gaseous Te(SH)2⁺, doublet, cation of: bis(sulfanyl)tellurium by ωB97X-D3(BJ) => Te(center)–S(ligand) distance 2.316 Å, angle S-Te-S 93 degrees
gaseous TeS2, name: tellurium disulfide by ωB97X-D3(BJ) => Te(center)–S(ligand) distance 2.207 Å, angle S-Te-S 111 degrees